Compound	Symmetry	System	Functional	Remark	Result
trigonal Ti8Ga4CN3	P-3m1	aluminum at the gallium position (site 1 of 2), 25% Al substitution	r2SCAN meta-GGA	-	mean density of states in a window of roughly ±0.4 eV centred on EF 0.406 states/eV per atom
CrRu5	Cm	(010) surface, 4.0 Å film	HSE06 hybrid DFT	doubtful: it includes the strain energy of another functional's geometry	surface energy γ 3.28 J m⁻²